Simulation summary

With HSE06 ΔSCF on r2SCAN+rVV10 geometries, we obtain for a surface Si atom (bonded to 4 Si, and to Si of the adsorbate; 1.7 Å below the adsorbate-free surface's top heavy atom) beside reacted SiCl2 (split into ClSi (on Si) and Cl (on Si)) on bare (100)-oriented silicon surface with asymmetric dimers in a primitive (2×2) pattern (at a coverage of 0.85/nm²) (remark: its lab check passed, but had no case like this; other products may be lower) a Si 2p3/2 BE (vs. E_vac of the adsorbate-free surface, one-point calibration to experiment) of 104.42 eV and a ΔEB(Si 2p3/2) relative to the substrate line of 0.13 eV.

Calculations on a Si atom (in C6H16NSi; bonded to N and 2 C, and to O of the surface) of the adsorbed product of the step O-H* + SiMe3(NEt2) → O-SiMe2(NEt2)* + CH4 on α-cristobalite SiO2 (101) with silanol number αOH = 4.9 nm⁻² (single silanols) (at a coverage of 0.61/nm²) with r2SCAN ΔSCF on r2SCAN+rVV10 geometries (remark: its lab check passed, but had no case like this; the product may have lower forms) yield a Si 2p3/2 BE (vs. E_vac of the adsorbate-free surface, one-point calibration to experiment) of 106.92 eV, a ΔEB(Si 2p3/2) relative to the substrate line of -1.72 eV, a Si 2p3/2 initial-state shift vs. the substrate line of -1.36 eV and a final-state relaxation term in BE(Si 2p3/2) − BE(substrate Si 2p3/2) of -0.36 eV.

With PBEsol ΔSCF on r2SCAN+rVV10 geometries, we obtain for a Si atom (bonded to 4 F, and to N of the surface) of intact adsorbed SiF4 on a-Si3N4 with 4.3 NH2/nm² and 4.3 NH/nm² (at a coverage of 0.86/nm²) (remark: its lab check passed, but had no case like this; one small patch, and a learned potential made the glass; the surface is metastable, as it has a lower form; at best metastable, as a reacted form is lower) a Si 2p3/2 BE (vs. E_vac of the adsorbate-free surface, one-point calibration to experiment) of 107.87 eV and a ΔEB(Si 2p3/2) relative to the substrate line of 2.76 eV.

With r2SCAN ΔSCF on r2SCAN+rVV10 geometries, we obtain for a surface Si atom (bonded to H, 3 Co and 2 Si; level with the adsorbate-free surface's top heavy atom) beside reacted trisilylamine (split into H7NSi3 (on Co and Si), H (on Co) and H (on Co and Si)) on adsorbate-free (111) surface of CoSi2 with Si/Co/Si as its top three atomic layers (at a coverage of 0.91/nm²) (remark: its lab check passed, but had no case like this; other products may be lower) a Si 2p3/2 binding energy (referenced to the Fermi level, calibrated to one measured line) of 99.19 eV, a ΔEB(Si 2p3/2) relative to the substrate line of -0.20 eV, a Si 2p3/2 initial-state shift vs. the substrate line of -0.04 eV and a final-state relaxation term in BE(Si 2p3/2) − BE(substrate Si 2p3/2) of -0.16 eV.

With RPBE ΔSCF on r2SCAN+rVV10 geometries, we obtain for a surface Si atom (bonded to 4 Ni and Si, and to C of the adsorbate; 0.1 Å above the adsorbate-free surface's top heavy atom) beside reacted acetic acid (split into C2H3O (on Ni and Si) and OH (on Si)) on pristine NiSi(010) in the Pnma setting with b as the smallest lattice parameter (at a coverage of 0.89/nm²) (remark: its lab check passed, but had no case like this; the thin slab distorts; the surface is metastable, as it has a lower form; other products may be lower) a Si 2p3/2 binding energy (referenced to the Fermi level, calibrated to one measured line) of 99.07 eV and a ΔEB(Si 2p3/2) relative to the substrate line of -0.60 eV.